First-principles data

* magnesium substituted for scandium at the symmetrical Σ11 (113)[1-10] tilt boundary in Al3Sc with the L1_2 structure, areal solute density 1/1.11 nm⁻²: r2SCAN (remark: not checked against measurements) minimum segregation energy over all sites, relative to a substitutional site in bulk Al3Sc (negative if bound) -0.67 eV
* P replacing Al at the coincidence-site interface joining the (111) face of Al3Sc to the N-terminated (000-1) face of wurtzite AlN, A = 1.16 nm² per solute, coincidence lattice of 4:13 surface meshes, azimuthal rotation 13.9°, AlN strained by 3.2% and 3.2%: PBEsol (remark: not checked against measurements; an idealized interface, with no sites tried inside the AlN) minimum segregation energy over all sites, relative to a substitutional site in bulk Al3Sc (negative if bound) -0.82 eV